DFT results

At the RPBE on r2SCAN geometries level, yttrium in place of an nickel atom in amorphous Ni50Ta50 (mean across local environments, one per site) (remark: not checked against measurements; a learned potential made the glass; only 1 site gave a value; sites were chosen for an easy hop of the host's atom) shows a vacancy-mediated migration barrier into an adjacent Ni vacancy of 0.22 eV.